First-principles data

crystal, space group, case, functional, remark, result
Ga dangling bond (backed by two As and one O) with Si in place of the Ga near the interface of Al2O3 on cation-terminated In0.5Ga0.5As(001), -, "0.3 Å into the In0.5Ga0.5As from interface 2, the lower cation-terminated (001) face of In0.5Ga0.5As against Al2O3", TASK, one site in one model; shallow levels aren't counted, preferred charge state in the p-type limit (Fermi level at the In₀.₅Ga₀.₅As VBM) 2 e; most stable defect charge when the Fermi energy is at the bottom of the In₀.₅Ga₀.₅As conduction band 0.00 e
a-SiO₂/(2̄01) β-Ga₂O₃ heterostructure, -, Ga atom (bonded to 1 H at 1.60 Å and 3 O at 1.81 to 1.88 Å; bonded to the added H; 0.6 Å into the β-Ga2O3 from the interface) at interstitial H (charge -1; 1.1 Å into the β-Ga2O3 from the interface) in a stack, r2SCAN ΔSCF on HSE06 geometries, atoms' shifts narrowly missed their lab check; one small model of the interface; includes a wider rearrangement of the stack; a lower structure may be missing, "EB(Ga 2p, with defect) − EB(Ga 2p, same atom without defect) -0.94 eV"
gas-phase dissociation TiF(NMe2)⁺ → TiF + NMe2⁺ (rearranged), -, -, ωB97M-V//ωB97X-D3(BJ), not checked against measurements, dissociation energy D_0 2.70 eV
Mo(N(CH₃)₂)4 adsorbed on Mo(321) at a precoverage of 16.2 B per nm², -, 1.67 nm² cell, RPBE//rev-vdW-DF2, "the same calculation in rev-vdW-DF2 missed its lab check on clean surfaces; includes a transfer of charge that depends on the cell, and is probably overstated; an adsorbed state may be short-lived; the clean surface was searched harder than the layer; it binds differently on the clean surface", ΔΔE_ads vs. clean surface (positive = weaker binding) 1.04 eV
amorphous SiO2 with 4.1 OH per nm², -, "band of the bend of OH bonded to Si (mixed with the antisymmetric Si-O stretch of OH bonded to Si; the 3rd highest in wavenumber of 3 such; one mode per cell) at the reacting site before the step O-H* + (O)2Hf(C5H5)(NMe2)* → (O)3Hf(C5H5)* + HNMe2 (earlier: HfCp(NMe2)3 binds at O-H and loses NMe2 as HNMe2, then the grafted group loses NMe2 as HNMe2 to another O-H), 1.5 nm² cell", PBEsol, "such values missed their lab check in r2SCAN+rVV10; one small patch, and a learned potential made the glass", band position (harmonic approximation) 882 cm^-1
amorphous gallium-zinc oxide (1:1 Ga:Zn), -, "O atom (bonded to 3 Ga; 3.65 Å from the defect) at interstitial H (charge +1; as a hydroxyl; nearest metals Zn at 2.3 Å, Ga at 2.3 Å, Zn at 2.4 Å, Ga at 2.6 Å and Ga at 2.6 Å)", r²SCAN, such values missed their lab check; a learned potential made the glass, ¹⁷O quadrupole coupling constant (C_Q) 6.09 MHz; quadrupolar asymmetry 0.59
Ta, Im-3m, "randomly placed Pd atoms on Ta sites, 12.0 per 100 lattice sites", r2SCAN on PBEsol geometries, -, approximate Ta share of the projected DOS at the Fermi level 93 %; approximate Pd share of the projected DOS at the Fermi level 7 %
decomposition of SiH₃Cl* to SiH₂Cl* + H* over silicon-terminated TaSi₂(101̄2) with preadsorbed chlorine (9.2 atoms/nm²), -, 1.53 nm² cell, optB88-vdW//rev-vdW-DF2, "the same calculation in rev-vdW-DF2 missed its lab check on clean surfaces' barriers; the surface itself rearranges; the layer rearranges into a lower form than its reference; the layer has a lower arrangement that the search missed; the barrier may be too high, as the path starts above the reactants' lowest state; counts from the reactant's rearranged layer; the top may be too high, as its layer is in a higher form than the reactant's; may include a further rebuilding of the surface; the layer is metastable", activation energy from the adsorbed reactant 1.76 eV
m-HfO₂, -, "tellurium on the oxygen site (TeO), charge +2, on the O site with 3 Hf at 2.04 to 2.14 Å", r²SCAN, -, "Bader effective charge of an individual O atom at a distance of 2.4 Å from the defect center -1.26 e; Bader effective charge of an individual Hf atom at a distance of 2.4 Å from the defect center 2.46 e; Bader effective charge of an individual O atom at a distance of 2.5 Å from the defect center -1.26 e; Bader effective charge of an individual Hf atom at a distance of 2.5 Å from the defect center 2.53 e; Bader effective charge of an individual Hf atom at a distance of 2.7 Å from the defect center 2.61 e; net Bader charge of one oxygen atom located 2.7 Å from the center of the defect, for the lower-valued of 2 kinds of site there -1.37 e"
one Se guest atom on free-standing monolayer 1H-MoS₂ with a top-and-bottom pair of V_S (closest possible), -, -, r2SCAN+rVV10, "bonds of the sheet break open; only between two bound sites, not for getting free; assumes that the spin changes freely", zero-point-energy correction to the through-sheet barrier measured from the adsorption minimum 0.00 eV
diffusion of the pair of substitutional Cu and a vacancy on Si sites in bulk C11b WSi2, -, -, PBEsol, not checked against measurements, Em 0.65 eV
Rh, Fm3̄m, "brittle cleavage along a (111) sheet of Ag solutes occupying Rh lattice sites, 4.0 Ag per nm² or 1 per 4 primitive cells of the plane, neutral cell, cut between atomic planes 2.19 Å apart", r2SCAN+rVV10 on r2SCAN geometries, not checked against measurements; r2SCAN probably overstates the clean faces' magnetism, "change in unrelaxed cleavage energy per Ag atom with respect to the pristine crystal -0.87 eV; critical stress σc for rigid cleavage, estimated at the r²SCAN peak-stress opening 32.6 GPa; estimated change in peak cohesive stress (σ_max − σ_max,pure)/σ_max,pure at the r2SCAN peak-traction opening -12.1 %"
reaction CH₃CH₂I* → CH₃CHI* + H* on Ru(0001) precovered with 1.3 DMBD per nm², -, "1.59 nm² cell, dmbd: 2,3-dimethylbutadiene", r2SCAN+rVV10//rev-vdW-DF2, "the same calculation in rev-vdW-DF2 missed its lab check on clean surfaces' barriers; only an estimate, as no saddle converged; further bonds break past the saddle; the top lies below the separated reactants or products", activation energy from the adsorbed reactant 0.61 eV; reverse barrier referenced to the products adsorbed separately -0.89 eV
the reaction Hf(N(CH3)2)3(Cp)* → Hf(cyclo[CCHCHCHCH])(N(CH3)2)3* + H* on Si-terminated HfSi(210) (axes b < c < a), -, -, harmonic transition-state theory on optB88-vdW//rev-vdW-DF2, the same calculation in rev-vdW-DF2 missed its lab check on barriers, "200 °C forward rate constant, log10(k/s⁻¹) 5.7; 300 °C forward rate constant, log10(k/s⁻¹) 7.0; 400 °C forward rate constant, log10(k/s⁻¹) 7.8; log10 γ at 300 °C, γ = reaction probability per gas-surface collision 0.0"
"vacancy-compensated Lu-doped Pca2₁ ZrO₂, Lu on 6.25% of cation sites and vacancies on 1.56% of O sites", -, "(111) film at 0% biaxial strain, one quasi-random Zr30Lu2O63 cell, uniform polarization reversal with oxygen crossing the cation planes, through Pbcm", HSE06 on r2SCAN+rVV10 geometries, not checked against measurements, barrier height for polarization switching 168.4 meV per formula unit
amorphous In-Ga oxide (In:Ga = 3:1), -, "H atom (neighbours In at 1.70 Å (which has 4 O), In at 2.03 Å (4 O); nearest O at 2.30 and 2.52 Å) at an O vacancy with one H 2.3 Å away (charge -1; as H on metal; the missing O was bonded to 4 In; the metals nearest to the vacant site are Ga at 1.6 Å, In at 2.2 Å, In at 2.3 Å, In at 2.6 Å and In at 3.7 Å)", r²SCAN, "such values missed their lab check, which had only other elements; a learned potential made the glass; it may ionize in a larger cell; metals trap two of the electrons, and in HSE06 such forms are almost never as stable as charge +1", C_Q(²H) 0.083 MHz; quadrupolar asymmetry 0.14